Simulation summary

At the r2SCAN+rVV10 level, RhCs$_{2}$O$_{3}$ in No. 71 shows a mass density of 5.50 g/cm3, an E$_{coh}$ of 3.87 eV per atom and a DOS at E$_{F}$ of 0.273 per eV per atom.
At the r2SCAN+rVV10 level, Mn5Rh7Sb2 in R-3m shows a cell volume per atom of 15 Å^3/atom.
According to a fit to the RPA's screening (on r2SCAN's bands), Bi$_{2}$TeO$_{6}$ in No. 14 has a range-separation parameter μ of 1.38 Å⁻¹.
At the a learned potential, on a structure that the potential relaxed and DFT didn't level, Tl$_{2}$SiB$_{2}$O$_{6}$ in No. 148 shows a mean atomic volume of the structure optimised with a machine-learned potential and not with DFT of 13.57 Å^3/atom, an E$_{f}$ (MLIP energy and geometry, not DFT-relaxed) of -2.255 eV per atom and a ML-potential decomposition energy (negative if stable, structure relaxed by the potential and not by DFT) of 79 meV per atom.
At the HSE06 level, PdCu$_{2}$F$_{6}$ in No. 14 shows a theoretical E$_{g}$ of 3.2 eV.
According to r2SCAN+U with independent particles and HSE06's gap, where absorption reaches 1 per μm, MgCr2O4 in Fd-3m (gap: HSE06, wavelength: 589, thickness: 500) has an absorption onset (α = 1 μm⁻¹) of 5.10 eV.
According to r2SCAN, SrOHBr in No. 12 has a mass density of 3.69 g/cm3, a decomposition energy (negative if stable) of -59 meV per atom and an E$_{coh}$ of 4.28 eV per atom.
According to PBE, Fe$_{2}$BaO$_{4}$ in No. 162 has a magnetic moment per atom of 0.0 μB/atom.
According to r2SCAN+D4, AsO2Cl3 in P-1 has a mass density of 2.70 g/cm3 and a decomposition energy (negative if stable) of 172 meV per atom.
At the r2SCAN level, Fe$_{2}$CsSb$_{2}$ in No. 63 shows a mass density of 5.60 g/cm3, a decomposition energy (negative if stable) of 110 meV per atom, an E$_{coh}$ of 3.19 eV per atom and a DOS at E$_{F}$ of 0.17 per eV per atom.
At the diffusion Monte Carlo on cohesion (with LDA's fixed nodes) level, BeNaAs in No. 194 shows a DMC atomization energy per atom of 2.95 eV per atom.
According to r2SCAN, ScLu$_{2}$YbO$_{6}$ in No. 146 has a mass density of 8.41 g/cm3, a decomposition energy (negative if stable) of 53 meV per atom and an E$_{coh}$ of 6.88 eV per atom.
At the r2SCAN+rVV10 level, MnN2O2Cl4 in C2/m shows a largest local moment of 4.31 Bohr magnetons, a magnetization of 0.34 T and a FM stabilisation energy against the most favourable competing order of 0.0 meV per magnetic atom.
According to r2SCAN, YNa$_{3}$Br$_{6}$ in No. 14 has a magnetic moment per atom of 0.0 μB/atom.
At the HSE06 level, ZnGaO$_{5}$P in No. 12 shows a theoretical E$_{g}$ of 5.2 eV.
According to r2SCAN+rVV10, Cs2BaCaSb2 in P4/nmm has a ΔH$_{f}$ of -1.0 eV per atom.
According to r2SCAN+rVV10, Cs$_{2}$ZrB$_{2}$O$_{6}$ in No. 166 has a magnetic moment per atom of 0.0 μB/atom.
At the r2SCAN level, cubic WCdPb$_{2}$O$_{6}$ shows a ΔH$_{f}$ of -1.7 eV per atom.
At the PBE level, Al$_{4}$TaTi$_{3}$ in No. 139 shows a magnetic moment per atom of 0.0 μB/atom.
According to r2SCAN, BiAu$_{4}$Ce in No. 186 has a ΔH$_{f}$ of -0.5 eV per atom.
According to PBE, B2 IrYb has a magnetic moment per atom of 0.3 μB/atom.
According to r2SCAN+rVV10, 1T-ZrS$_{2}$ has a magnetic moment per atom of 0.0 μB/atom.
At the r2SCAN level, Na3Cr4O8 in R-3m shows a cell volume per atom of 11 Å^3/atom.
At the r2SCAN level, Be$_{7}$Mn$_{6}$ in No. 139 shows a largest local moment of 2.82 Bohr magnetons, a magnetization of 0.00 T, an absolute DOS spin polarization at E$_{F}$ of 0.0 % and a FM stabilisation energy against the most favourable competing order of -21 meV per magnetic atom.